Within PET-OMAD-S (machine-learned potential), Pt<sub>2</sub>Zn (No. 227) (remark: without LO-TO splitting) is found to have an ω<sub>max</sub>(Γ) of 294 cm-1. Ga<sub>2</sub>B<sub>4</sub>AsSb<sub>5</sub> (No. 25) was studied in GGA-PBEsol (remark: without LO-TO splitting), where its ω<sub>max</sub>(Γ) equals 591 cm-1. Within GGA-PBEsol, Mn<sub>2</sub>Zn<sub>5</sub>Ga (No. 55) (remark: without LO-TO splitting) is found to have an ω<sub>max</sub>(Γ) of 245 cm-1. Ta<sub>4</sub>Cu<sub>5</sub> (No. 139) was studied in PET-OMat-S (machine-learned potential) (remark: without LO-TO splitting), where its ω<sub>max</sub>(Γ) equals 206 cm-1. Rb<sub>2</sub>TeCl<sub>4</sub>Br<sub>2</sub> (No. 139) was studied in GGA-PBEsol (remark: without LO-TO splitting), where its ω<sub>max</sub>(Γ) equals 272 cm-1. Co<sub>5</sub>Al<sub>4</sub>Ge (No. 123) was studied in PET-OMat-S (machine-learned potential) (remark: without LO-TO splitting), where its ω<sub>max</sub>(Γ) equals 386 cm-1. NaAuSe (Cmcm) was studied in GGA-PBEsol (remark: doubtful: it relaxed to a cell whose proportions differ from the given one's by over 8%; without LO-TO splitting), where its ω<sub>max</sub>(Γ) equals 233 cm-1. WZr<sub>2</sub>Mo<sub>2</sub>C<sub>5</sub> (No. 160) was studied in PET-OMAD-S (machine-learned potential) (remark: without LO-TO splitting), where its ω<sub>max</sub>(Γ) equals 681 cm-1. CrCo<sub>4</sub>Ga<sub>3</sub> (No. 123) was studied in PET-OMat-S (machine-learned potential) (remark: without LO-TO splitting), where its ω<sub>max</sub>(Γ) equals 256 cm-1. Ru<sub>2</sub>Ge (No. 189) was studied in GGA-PBEsol (remark: without LO-TO splitting), where its ω<sub>max</sub>(Γ) equals 331 cm-1. LiYbMn2P2 (P-3m1) was studied in GGA-PBEsol (remark: not the ground state; doubtful; without LO-TO splitting), where its ω<sub>max</sub>(Γ) equals 593 cm-1. Within PET-MAD-S 1.6 (machine-learned potential), RbLiZrF<sub>6</sub> (No. 149) (remark: without LO-TO splitting) is found to have an ω<sub>max</sub>(Γ) of 569 cm-1. Within EAM (force field), Co2Pd2Ni3 (R3m) (remark: without LO-TO splitting) is found to have an ω<sub>max</sub>(Γ) of 303 cm-1. SnGeS4 (P-42c) was studied in MACE-MPA-0 (machine-learned potential) (remark: without LO-TO splitting), where its ω<sub>max</sub>(Γ) equals 359 cm-1. BaB<sub>2</sub>GeO<sub>6</sub> (No. 148) was studied in GGA-PBEsol (remark: without LO-TO splitting), where its ω<sub>max</sub>(Γ) equals 1220 cm-1. Mn<sub>2</sub>FePtNi<sub>8</sub> (No. 8) was studied in GGA-PBEsol (remark: without LO-TO splitting), where its ω<sub>max</sub>(Γ) equals 307 cm-1. ordered Ga<sub>2</sub>S<sub>0.5</sub>Te<sub>2.5</sub> (No. 12) was studied in MACE-MPA-0 (machine-learned potential) (remark: without LO-TO splitting), where its ω<sub>max</sub>(Γ) equals 180 cm-1. C16H22Br6F2P2Sn (P-1) was studied in rVV10 (remark: without LO-TO splitting), where its ω<sub>max</sub>(Γ) equals 3125 cm-1. Within PET-MAD-S 1.6 (machine-learned potential), Ga<sub>2</sub>AlAs<sub>2</sub>P (No. 44) (remark: without LO-TO splitting) is found to have an ω<sub>max</sub>(Γ) of 408 cm-1. Within MACE-MPA-0 (machine-learned potential), Pb2Hg5SeTe6 (R3m) (remark: without LO-TO splitting) is found to have an ω<sub>max</sub>(Γ) of 131 cm-1. C<sub>7</sub>H<sub>3</sub>IN<sub>4</sub> (No. 4) (under an applied pressure of 3 GPa) was studied in rVV10 (remark: without LO-TO splitting), where its ω<sub>max</sub>(Γ) equals 3159 cm-1. VMnCoNi (No. 47) was studied in SevenNet-0 (machine-learned potential) (remark: doubtful: it relaxed to a cell whose proportions differ from the given one's by over 8%; without LO-TO splitting), where its ω<sub>max</sub>(Γ) equals 212 cm-1. K<sub>4</sub>NiPdSe<sub>4</sub> (No. 12) was studied in MACE-MPA-0 (machine-learned potential) (remark: without LO-TO splitting), where its ω<sub>max</sub>(Γ) equals 261 cm-1. Within MACE-MPA-0 (machine-learned potential), Fe<sub>4</sub>C<sub>2</sub>AsSe (No. 187) (remark: without LO-TO splitting) is found to have an ω<sub>max</sub>(Γ) of 370 cm-1. Within AM05, lithium nitride (No. 191) (remark: without LO-TO splitting) is found to have an ω<sub>max</sub>(Γ) of 672 cm-1. ScInGaAlSe<sub>6</sub> (No. 146) was studied in GGA-PBEsol (remark: without LO-TO splitting), where its ω<sub>max</sub>(Γ) equals 331 cm-1. Within SevenNet-l3i5 (machine-learned potential), KTlZn<sub>2</sub>As<sub>2</sub> (No. 164) (remark: without LO-TO splitting) is found to have an ω<sub>max</sub>(Γ) of 215 cm-1. Within GGA-PBEsol, MnFe3Te4 (P-42m) (remark: without LO-TO splitting) is found to have an ω<sub>max</sub>(Γ) of 243 cm-1. PdNi<sub>2</sub>Au<sub>2</sub>In (No. 156) was studied in SevenNet-l3i5 (machine-learned potential) (remark: without LO-TO splitting), where its ω<sub>max</sub>(Γ) equals 198 cm-1. Within rVV10, Pt<sub>3</sub>Ni<sub>4</sub>Cu (No. 139) (remark: without LO-TO splitting) is found to have an ω<sub>max</sub>(Γ) of 234 cm-1. Within PET-OMat-S (machine-learned potential), Be<sub>2</sub>Hg<sub>3</sub>Se<sub>2</sub>Te<sub>3</sub> (No. 160) (remark: without LO-TO splitting) is found to have an ω<sub>max</sub>(Γ) of 466 cm-1. Within PET-OMat-S (machine-learned potential), EuPt (No. 194) (remark: without LO-TO splitting) is found to have an ω<sub>max</sub>(Γ) of 130 cm-1.